Calculated properties

Formula  Symmetry  Case  Functional  Result
Ba6Mo5O24As  P-1  (001) face  the study of adsorption in HSE06 (starting from r2SCAN's structures)  E_ads of H2O (HSE06) -0.68 eV
Dy5MoB6O18  P-1  (11-1) face  the study of adsorption in HSE06 (starting from r2SCAN's structures)  E_ads of H2O (HSE06) -1.20 eV
CaCoZr2O6  R-3  (0001) surface  the study of adsorption in HSE06 (starting from r2SCAN's structures)  E_ads of H2O (HSE06) -0.45 eV; E_ads of NH3 (HSE06) -0.86 eV; HSE06 adsorption energy difference (H2O minus NH3) 0.41 eV